Formula  Case  Functional  Remark  Projectile depth in the 0.7 fs snapshot [Å]  Projectile depth in the 4 fs snapshot [Å]  Projectile depth in the 7.4 fs snapshot [Å]  Projectile depth in the 10.9 fs snapshot [Å]  Projectile depth in the 15.9 fs snapshot [Å]  Projectile depth in the 21.1 fs snapshot [Å]
bare W(100) slab  one impact of a neutral 8 eV He atom, incident along the normal, on a line that passes 1.16 Å from W at the top and 1.63 Å from W at the top, slab at 0 K, depths below the host's highest atom, negative above it  r2SCAN molecular dynamics  one trajectory, not a mean  -3.32  -2.67  -2.02  -1.38  -0.66  -0.52